DFT-HSE06 predicts that the (1 0 0) surface of orthorhombic CoNi₃Al₃ in Imm2 (film thickness 6.6 Å) (remark: doubtful) has a D(E) averaged from about 0.2 eV below to about 0.2 eV above EF of 0.281 states/eV per atom.

DFT-PBEsol predicts that tetragonal Pd₄Ni₅ in I4/mmm has a D(E) averaged from about 0.2 eV below to about 0.2 eV above EF of 1.591 states/eV per atom, a spin polarisation near the Fermi level of -76.97 %, a Voigt–Reuss–Hill shear modulus of 84.91 GPa, an isotropic Young's modulus in the Voigt–Reuss–Hill (VRH) scheme of 224.8 GPa, an elastic modulus C11 of 348.9 GPa and an elastic modulus C12 of 112.7 GPa.

DFT-PBEsol predicts that the (1 0 0) surface of tetragonal LaSnSe in P4/nmm (film thickness 12.5 Å) has a D(E) averaged from about 0.2 eV below to about 0.2 eV above EF of 0.520 states/eV per atom.

DFT-r2SCAN predicts that the (0 0 1) surface of bcc Ta (film thickness 11.5 Å) has a D(E) averaged from about 0.2 eV below to about 0.2 eV above EF of 0.918 states/eV per atom.